Computed values

When neutral H at an interstitial site in Ti3IrO [I4/mcm] (relative to the pure elements, supercell of 30 atoms) is calculated with r²SCAN+D3(BJ)-ATM, the defect formation energy is -0.01 eV.